DFT results

Task: estimate the r2SCAN+U result for Ni3TiO5 (P3).
Answer: density 5.78 g/cm³ and energy above competing phases 57 meV/atom

Q: What does r2SCAN give for MgZr$_{2}$O$_{5}$ (magnesium zirconium oxide) (C2/m, monoclinic)?
A: The density is 4.74 g/cm³, the energy above competing phases is 142 meV/atom and the cohesive energy is 6.82 eV/atom.

Q: What does r2SCAN+rVV10 give for Be$_{4}$P$_{2}$S (R$\bar{3}$m, rhombohedral)?
A: The density is 2.19 g/cm³, the energy above competing phases is 289 meV/atom, the cohesive energy is 3.97 eV/atom and the states at Fermi level is 0.17 per eV per atom.

Q: What does r2SCAN give for Zn$_{3}$Be$_{2}$O$_{5}$ (zinc beryllium oxide) (Pna2$_{1}$, orthorhombic)?
A: The density is 5.14 g/cm³, the energy above competing phases is 28 meV/atom and the cohesive energy is 4.77 eV/atom.